First-principles data

Q: What does rev-vdW-DF2 give for the dissociation step *CH₃C(C)(CH₃)NH₂ → *CH₃C(C)CH₃ + *NH₂ on the (110) facet of Mo (remark: not checked against measurements)?
A: The reaction energy with each species adsorbed separately is -0.61 eV.

Task: estimate the r²SCAN+rVV10//rev-vdW-DF2 result for the reaction Ru(CH2CHCCH2)* → Ru* + CH2CHCCH2* on Ru(10-15) (remark: this method puts whole depositions too far uphill).
Answer: reaction energy with each species adsorbed separately -0.01 eV

Task: estimate the r²SCAN+rVV10//rev-vdW-DF2 result for the reaction Hf(N(CH3)2)(NH)* → Hf(N(CH3)2)* + NH* on Hf/N-terminated HfN(100) (remark: this method puts whole depositions too far uphill; the program warned about an electronic state).
Answer: reaction energy with each species adsorbed separately 2.25 eV

Task: estimate the RPBE//rev-vdW-DF2 result for the reaction H₂O* + I* → HI* + OH* on Si-terminated Mo₃Si(110) (remark: not checked against measurements).
Answer: reaction energy with each species adsorbed separately 0.64 eV

Q: What does rev-vdW-DF2//r²SCAN+rVV10 give for the reaction O-H* + Mo(NtBu)2(NMe2)2 → O-Mo(NtBu)2(NMe2)* + HNMe2 (Mo(NtBu)2(NMe2)2 = bis(tert-butylimido)bis(dimethylamido)molybdenum) at a full inhibitor layer of bis(dimethylamino)dimethylsilane (bound by SiMe2(NMe2)2 + H* → SiC4H12N* + C2H7N; 2.1 per nm²) on a-SiO₂ slab with 4.1 surface OH per nm² (1.45 nm² cell) (remark: not checked against measurements; one patch of a glass that a learned potential made; the slab has a lower form)?
A: The final-state energy with products adsorbed, relative to reactants at infinite separation is 0.01 eV and the reaction energy between isolated reactants and isolated products is 0.45 eV.

Q: What does rev-vdW-DF2 give for the elementary step SiClI₂* + * → SiI₂* + Cl* on NbSi₂(101̄2) with Si termination (remark: not checked against measurements; the surface itself rearranges)?
A: The reaction energy with each species adsorbed separately is -0.41 eV.

Q: What does r²SCAN+rVV10//rev-vdW-DF2 give for the dissociation of adsorbed Al(CH₃CH(CH₂)CH₃)(Cp) into adsorbed Al(Cp) and CH₃CH(CH₂)CH₃ fragments on the Al/Co-terminated CoAl(110) surface (remark: this method puts whole depositions too far uphill; the program warned about an electronic state; the slab's lower magnetic state isn't used)?
A: The reaction energy with each species adsorbed separately is 0.36 eV.

Task: estimate the RPBE//r²SCAN+rVV10 result for the reaction SiH3* + H* → SiH2* + H2(g) (elimination from an adsorbed fragment; the group's H leaves with the other site's H) at two neighbouring atoms of a step's edge (Si-SiH3 and Si-H) on Si(001)-(2×1):H surface with SB steps of the nonrebonded type, bare only at the reaction site (4.73 nm² cell) (remark: not checked against measurements; other bonds change too; the path's product lies well above the lowest).
Answer: ΔE to the non-interacting products (reaction energy) 1.96 eV, ΔE(ads. products), pre-desorption reaction energy 1.97 eV and E_des of the gaseous product -0.01 eV

Task: estimate the RPBE//rev-vdW-DF2 result for the reaction cyclo[CH(Si)CHCHCHCH]* → (Cp)* + Si* on Co/Si-terminated CoSi(100) (remark: not checked against measurements).
Answer: reaction energy with each species adsorbed separately -0.14 eV

Task: estimate the r²SCAN+rVV10 result for the reaction O-H* + HfCp2Me2 → O-Hf(C5H5)Me2* + CpH (HfCp2Me2 = bis(cyclopentadienyl)dimethylhafnium) on TiN(111) covered by a complete O layer continuing the N sublattice, with H on one third of the O atoms (0.93 nm² cell) (remark: not checked against measurements).
Answer: final-state energy with products adsorbed, relative to reactants at infinite separation -1.39 eV, reaction energy between isolated reactants and isolated products -0.73 eV and product desorption energy 0.65 eV

Task: estimate the rev-vdW-DF2 result for the breakup of surface-bound CCHCHCHC into adsorbed CHCHCHC and a C adatom on the (111) face of rhodium already carrying 4.0 nitrogen atoms per square nanometer (1.01 nm² cell) (remark: not checked against measurements; the layer rearranges into a higher form than its reference, and a lower one may exist).
Answer: reaction energy with each species adsorbed separately 0.99 eV

Task: estimate the r²SCAN+rVV10//rev-vdW-DF2 result for the transformation of surface-bound MoO₂(NH₂)Cl₂ into surface-bound MoO₂(HCl)(NH)Cl on the Mo/N-terminated (001) facet of β-phase Mo₂N (remark: this method puts whole depositions too far uphill).
Answer: reaction energy with each species adsorbed separately 1.45 eV